Simulation summary

HSE06 run on ScHfTaO6 in P42nm, (100) surface, 9.6 Å film finished: electron affinity = 3.51 eV
HSE06 run on CsK4H5 in C2/m, (110) surface, 11.5 Å film finished: electron affinity = 0.86 eV
HISS+SOC run on K1 Rh1 Se2 in P3̄m1, (101̄0) surface plane, 13.2 Å film finished: electron affinity = 2.86 eV
HSEsol run on Pd1 Se4 Sn1, neutral Se-on-Sn antisite in a sheet, 36-atom cell finished: electron affinity = 5.06 eV
SG4 run on Ag2 Bi1 Sb1 Se4 in Imma, (110) surface plane, 11.4 Å film finished: electron affinity = 3.77 eV
r2SCAN run on F4 In2 Pb1, nanosheet finished: electron affinity = 2.44 eV
PBE0@PBE run on Br1 H1 K2 O1 in P2₁/m, (100) surface plane, 12.6 Å film finished: electron affinity = 0.56 eV
PBEsol run on Lu1 Na1 O2 in R3̄m, (101̄0) surface plane, 3.8 Å film finished: electron affinity = 2.89 eV